{"formula": "orthorhombic GdLu₃O₆", "sg": "Ibca", "case": "(100) surface", "xc": "r2SCAN", "surface energy [J/m2]": 2.41}
{"formula": "Bi3FeMo2O12", "sg": "C2/c", "xc": "HSE06, on the structure from r2SCAN+U", "electronic permittivity": 5.10}
{"formula": "monoclinic RhTe₃", "sg": "P2₁/c", "case": "(100) surface", "xc": "r2SCAN+rVV10", "remark": "may be polar", "surface energy [J/m2]": 0.65}
{"formula": "Li2SiS3", "sg": "Cmc21", "xc": "r2SCAN+rVV10", "density [g/cm³]": 1.98, "energy above competing phases [meV/atom]": -14, "cohesive energy [eV/atom]": 4.09, "experiment": "density = 1.97 g/cm³ (equilibrium orthorhombic, calculated from lattice parameters)"}
{"formula": "tetragonal SnP (tin monophosphide)", "sg": "I4mm", "xc": "PBEsol", "formation energy [eV/atom]": -0.06}
{"formula": "SnTe", "sg": "Pnma", "xc": "r2SCAN+rVV10", "formation energy [eV/atom]": -0.27, "experiment": "SnTe (NaCl structure (B1), Fm-3m): formation enthalpy = -61.2 kJ/mol (298 K)"}
{"formula": "orthorhombic Sr₂Ga₂O₅", "sg": "Ima2", "xc": "r2SCAN", "volume [Å³/atom]": 13.2}
{"formula": "cubic ZrAuTl", "sg": "F4̄3m", "xc": "r2SCAN", "magnetic moment [μB/atom]": 0.00}